gas-phase reaction Pt(CO)3(PF3) → Pt(CO)2(PF3) + CO
functional: ωB97M-V//PBE0-D3(BJ)
remark: not checked against measurements
ΔG_rxn at 298 K and 1 bar: 12 kJ mol⁻¹
ΔG_rxn at 500 K and 1 bar: -22 kJ mol⁻¹
ΔG_rxn at 700 K and 1 bar: -56 kJ mol⁻¹

gas-phase reaction NbCl5(PH3) → NbCl5 + PH3
functional: ωB97M-V//PBE0-D3(BJ)
remark: not checked against measurements
ΔG_rxn at 298 K and 1 bar: 13 kJ mol⁻¹
ΔG_rxn at 500 K and 1 bar: -17 kJ mol⁻¹
ΔG_rxn at 700 K and 1 bar: -45 kJ mol⁻¹